Computed values

## CuIn2 [P-3m1]
PET-OMat-S (machine-learned potential) results
formation energy: 0.10 eV/atom

## LaSn2Pb [P4/mmm]
PBE results
formation energy: -0.53 eV/atom

## In3PAsSb [Imm2]
PBE results
remark: doubtful: it includes the strain energy of another functional's geometry
formation energy: -0.13 eV/atom

## Mn5Si3-type Zr5Si3 [P63/mcm]
PET-MAD-S 1.6 (machine-learned potential) results
formation energy: -0.88 eV/atom
lab value: formation enthalpy -576.1 kJ/mol (hexagonal)

## TaSi5C5Sn [P3m1]
LDA results
remark: doubtful: it includes the strain energy of another functional's geometry
formation energy: 0.19 eV/atom

## GaBNP [Amm2]
rVV10 results
formation energy: 0.19 eV/atom

## Ni3Zn3GaBi [Amm2]
PBEsol results
formation energy: 0.02 eV/atom

## Mn6RuPdN2 [P4/mmm]
SevenNet-0 (machine-learned potential) results
formation energy: -0.22 eV/atom

## PdNiSi2 [P21/m]
WC results
formation energy: -0.53 eV/atom

## SnPb3Se2Te2 [Pm]
revPBE results
remark: doubtful: it includes the strain energy of another functional's geometry
formation energy: -0.42 eV/atom

## Pb2HfSnO6 [I4mm]
r²SCAN results
formation energy: -2.24 eV/atom

## WTi2VO8 [Cmm2]
r²SCAN results
formation energy: -2.89 eV/atom

## V2SiGe [Pmmm]
PBE results
formation energy: -0.19 eV/atom

## MgZnNI [R3m]
PBE results
formation energy: -0.25 eV/atom

## MgCd2ZnO4 [P3m1]
PBE results
remark: doubtful: it includes the strain energy of another functional's geometry
formation energy: -1.46 eV/atom

## IrCu2Al [P4/mmm]
MACE-MPA-0 (machine-learned potential) results
formation energy: -0.07 eV/atom

## Y2O2Te [I4/mmm]
MACE-MPA-0 (machine-learned potential) results
formation energy: -3.05 eV/atom

## BaCaSn2O6 [P4/mmm]
r²SCAN results
remark: doubtful: it includes the strain energy of another functional's geometry
formation energy: -2.44 eV/atom

## AlB6N4Sb3 [Cm]
PBEsol results
formation energy: -0.37 eV/atom

## InGa5Sc2N8 [P-42m]
PBEsol results
formation energy: -0.73 eV/atom

## titanium dioxide [Pnma]
r²SCAN results
remark: doubtful: it includes the strain energy of another functional's geometry
formation energy: -3.30 eV/atom
lab value: TiO2 (phase not stated): formation enthalpy -944.7 kJ/mol, or -3.264 eV/atom (298 K)

## Sn3Si3N8 [P-6]
PET-MAD-S 1.6+D3(BJ) (machine-learned potential) results
formation energy: -0.50 eV/atom

## Na2Al2SiSb [P4mm]
PBE results
formation energy: -0.13 eV/atom

## HfSn3S5Se3 [Pm]
optB88-vdW results
formation energy: -0.72 eV/atom